At the DFT-LDA level, Cs2NaAgF6 in Fm-3m shows a longitudinal sound speed in the polycrystalline material of 3.840 km s⁻¹, a transverse wave speed cT in a polycrystalline solid of 1.825 km s⁻¹ and a Debye temperature ΘD from the average sound velocity of 242.9 K.

At the PET-MAD-S 1.6 (machine-learned potential) level, Cu in Fm-3m shows a longitudinal sound speed in the polycrystalline material of 4.555 km s⁻¹, a transverse wave speed cT in a polycrystalline solid of 2.193 km s⁻¹ and a Debye temperature ΘD from the average sound velocity of 325.5 K. In the lab, Cu (Fm-3m) shows a longitudinal speed of sound of 5.01 km/s (298 K), a transverse speed of sound of 2325 m/s (298 K, annealed) and a Debye temperature of 342 K (fcc, 0 K, calorimetric).

At the GGA-PBEsol level, Pt3PdCo4 in P4mm shows a longitudinal sound speed in the polycrystalline material of 5.159 km s⁻¹, a transverse wave speed cT in a polycrystalline solid of 2.776 km s⁻¹ and a Debye temperature ΘD from the average sound velocity of 393.9 K.

At the MACE-MPA-0 (machine-learned potential) level, Re7Fe in Fm-3m shows a longitudinal sound speed in the polycrystalline material of 4.931 km s⁻¹, a transverse wave speed cT in a polycrystalline solid of 2.526 km s⁻¹ and a Debye temperature ΘD from the average sound velocity of 344.2 K.

At the PET-OMat-S (machine-learned potential) level, TaSTe in F-43m (remark: doubtful: the cell is unstable against strain in DFT) shows a longitudinal sound speed in the polycrystalline material of 3.159 km s⁻¹, a transverse wave speed cT in a polycrystalline solid of 1.367 km s⁻¹ and a Debye temperature ΘD from the average sound velocity of 157.6 K.

At the SevenNet-l3i5 (machine-learned potential) level, WNi7 in Fm-3m shows a longitudinal sound speed in the polycrystalline material of 5.572 km s⁻¹, a transverse wave speed cT in a polycrystalline solid of 2.784 km s⁻¹ and a Debye temperature ΘD from the average sound velocity of 415.0 K.

At the PET-OMat-S (machine-learned potential) level, TiCoP in F-43m shows a longitudinal sound speed in the polycrystalline material of 7.478 km s⁻¹, a transverse wave speed cT in a polycrystalline solid of 4.212 km s⁻¹ and a Debye temperature ΘD from the average sound velocity of 586.5 K.

According to PET-MAD-S 1.6 (machine-learned potential), K2CdZnF6 in Fm-3m has a longitudinal sound speed in the polycrystalline material of 5.202 km s⁻¹, a transverse wave speed cT in a polycrystalline solid of 2.629 km s⁻¹ and a Debye temperature ΘD from the average sound velocity of 356.7 K.

At the GGA-PBEsol level, Al5P2AsSb2 in Imm2 shows a longitudinal sound speed in the polycrystalline material of 5.742 km s⁻¹, a transverse wave speed cT in a polycrystalline solid of 3.195 km s⁻¹ and a Debye temperature ΘD from the average sound velocity of 366.1 K.

At the PET-OMAD-S (machine-learned potential) level, MgCdGe in F-43m shows a longitudinal sound speed in the polycrystalline material of 4.015 km s⁻¹, a transverse wave speed cT in a polycrystalline solid of 2.114 km s⁻¹ and a Debye temperature ΘD from the average sound velocity of 252.5 K.

According to SevenNet-0 (machine-learned potential), Ti3SnO in Pm-3m has a longitudinal sound speed in the polycrystalline material of 5.470 km s⁻¹, a transverse wave speed cT in a polycrystalline solid of 2.450 km s⁻¹ and a Debye temperature ΘD from the average sound velocity of 335.5 K.

At the GGA-PBEsol level, Co2Ag in I4/mmm shows a longitudinal sound speed in the polycrystalline material of 5.155 km s⁻¹, a transverse wave speed cT in a polycrystalline solid of 2.681 km s⁻¹ and a Debye temperature ΘD from the average sound velocity of 384.0 K.

At the MACE-MPA-0 (machine-learned potential) level, MgScIr4 in F-43m shows a longitudinal sound speed in the polycrystalline material of 4.534 km s⁻¹, a transverse wave speed cT in a polycrystalline solid of 2.177 km s⁻¹ and a Debye temperature ΘD from the average sound velocity of 286.5 K.

According to GGA-PBEsol, Ni3Cu in Pmmn has a longitudinal sound speed in the polycrystalline material of 5.832 km s⁻¹, a transverse wave speed cT in a polycrystalline solid of 2.910 km s⁻¹ and a Debye temperature ΘD from the average sound velocity of 442.4 K.

At the MACE-MPA-0 (machine-learned potential) level, BaAlBr6 in Fm-3m shows a longitudinal sound speed in the polycrystalline material of 2.843 km s⁻¹, a transverse wave speed cT in a polycrystalline solid of 1.196 km s⁻¹ and a Debye temperature ΘD from the average sound velocity of 111.0 K.

According to SevenNet-0 (machine-learned potential), Hf4BO3 in Pm-3m has a longitudinal sound speed in the polycrystalline material of 5.107 km s⁻¹, a transverse wave speed cT in a polycrystalline solid of 2.408 km s⁻¹ and a Debye temperature ΘD from the average sound velocity of 346.7 K.